First-principles data

In$_{2}$CS(11$\bar{2}$0) surface (P3m1, trigonal), 3.8 Å thin film; GGA-PBEsol; E$_{vac}$ − E$_{CBM}$ 4.08 eV
Bi$_{2}$Sb$_{2}$SeTe$_{5}$ (C2/m, monoclinic), atomically thin sheet, 1L nanosheet; PBE+D3(BJ); E$_{vac}$ − E$_{CBM}$ 4.38 eV
TiSiO$_{4}$ (I4$_{1}$md, tetragonal); GGA-PBE; softest optical mode frequency at q = 0 (negative if unstable) -108.7 cm⁻¹
SnZrHf$_{2}$S$_{8}$ (P2/m, monoclinic), Ta on the Hf site (site 2 of 2), 1/4 substitution; PBE+D3(BJ) (remark: doubtful); total magnetic moment per cell 0.237 μB; largest local magnetic moment (spin contribution) 0.103 μB
Al$_{6}$NbTi (Cmmm, orthorhombic), neutral Al vacancy defect (site 2 of 3), 48-atom host supercell; GGA-PBEsol; electronic density of states near the Fermi level (within about 0.4 eV) 0.422 states/eV per atom
o-HfO$_{2}$(100) surface (Pca2$_{1}$, orthorhombic), 5.2 Å thin film; r²SCAN (remark: doubtful: it includes the strain energy of another functional's geometry); surface energy 1.47 J/m2
rutile-type IrO$_{2}$(001) surface, 4.7 Å thin film; GGA-PBE (remark: doubtful: it includes the strain energy of another functional's geometry); surface energy 2.62 J/m2
Nb$_{2}$TaBaO$_{6}$ (Amm2, orthorhombic), neutral O vacancy defect (next to 2 Nb and 2 Ta), relative to the pure elements, supercell of 30 atoms; r²SCAN (remark: doubtful: it includes the strain energy of another functional's geometry); ΔE$_{f}$ 5.18 eV
BiGaNi$_{2}$(010) surface (Pmc2$_{1}$, orthorhombic), 6.0 Å thin film; RPBE; electronic density of states near the Fermi level (within about 0.2 eV) 0.636 states/eV per atom
SnGeSi$_{6}$O$_{16}$ (C2/m, monoclinic); rigid-ion Morse (force field); mean atomic volume 8.9 A^3/atom
ReMo$_{4}$(100) surface (C2/m, monoclinic), 6.4 Å thin film; GGA-PBEsol; calculated VBM–CBM gap 0.00 eV
KCu3S2 (C2/m), (100) surface, 19.8 Å film; LAK; IP 3.46 eV
PtPdSi2 (Pmc21); rev-vdW-DF2; electronic density of states near the Fermi level (within about 0.4 eV) 0.246 states/eV per atom
PtZrSi$_{2}$(010) surface (Pmc2$_{1}$, orthorhombic), 13.8 Å thin film; revPBE; vacuum work function 2.28 eV
NbTa$_{5}$C$_{3}$N$_{3}$(010) surface (Amm2, orthorhombic), 13.6 Å thin film; PET-OMAD-S (machine-learned potential); surface energy 3.42 J/m2
MoSeTe (Pnma), sheet, 3 layers; HSE06; calculated minimum direct band gap 1.588 eV
Co$_{4}$Fe$_{4}$V$_{3}$MnSi$_{4}$ (P$\bar{4}$3m, cubic); PET-OMat-S (machine-learned potential); mean atomic volume 11.2 A^3/atom
YBaAs (I4/mmm, tetragonal); GGA-PBE; electronic density of states near the Fermi level (within about 0.2 eV) 1.035 states/eV per atom
CdCl2-type CoCl2 (R-3m); LDA; largest local magnetic moment (spin contribution) 2.486 μB; vs experiment: ordered moment = 3.1 μB (rhombohedral, for Co, neutron diffraction)
CdSb (Pbca), (001) surface, 17.1 Å film; GGA-PBEsol; surface energy 0.32 J/m2
Cd$_{2}$SSe(110) surface (P4/mmm, tetragonal), 8.3 Å thin film; LDA (remark: doubtful: it includes the strain energy of another functional's geometry); surface energy 0.46 J/m2
ZnMgSSe (P3m1, trigonal); GGA-PBE; length of lattice vector a 4.033 Å; cell length c 6.642 Å; mass density 3.562 g/cm^3; mean distance to the closest neighbouring atom 2.454 Å; average distance between Mg and its 4 nearest neighbours 2.514 Å
BiSeBr (Pnma, orthorhombic); rev-vdW-DF2 (remark: doubtful: it relaxed to a cell whose proportions differ from the given one's by over 8%); CBM effective mass 0.30 mₑ
zincblende SnGe(110) surface, 8.6 Å thick hydrogen-passivated film; LDA; surface energy γ relative to the bulk crystal and gas-phase H$_{2}$ 0.266 J/m2
rocksalt ScSb(001) surface (Fm$\bar{3}$m, cubic), 14.7 Å thin film; WC; calculated VBM–CBM gap 0.00 eV
AlGaSb$_{2}$(11$\bar{2}$0) surface (P3m1, trigonal), 4.4 Å thin film; GGA-PBE; surface energy 0.39 J/m2
Al$_{3}$Ru$_{2}$(001) surface (I4/mmm, tetragonal), 21.4 Å thin film; BLYP; vacuum work function 2.69 eV
hcp Fe(0001) surface (P6$_{3}$/mmc, hexagonal), 5.8 Å thin film; PET-MAD-S 1.6 (machine-learned potential); surface energy 3.28 J/m2; vs experiment: Fe (bcc, Im-3m): mean surface energy = 2.1 J/m²
Ga2TeS (R3m), sheet, 2 layers; SCAN (remark: doubtful); E$_{vac}$ − E$_{CBM}$ 5.03 eV
Ge$_{4}$Si (C2/m, monoclinic), Bi on the Ge site (site 2 of 4), 1/24 substitution; GGA-PBE (remark: doubtful); ΔE$_{sub}$ 1.15 eV
chalcopyrite CdGeP$_{2}$(110) surface (I$\bar{4}$2d, tetragonal), 4.0 Å thin film; HSE06@PBE; IP 6.03 eV
delta-Ni$_{2}$Al$_{3}$, neutral Al vacancy defect (6-fold site), 30-atom host supercell; SCAN; electronic density of states near the Fermi level (within about 0.4 eV) 0.336 states/eV per atom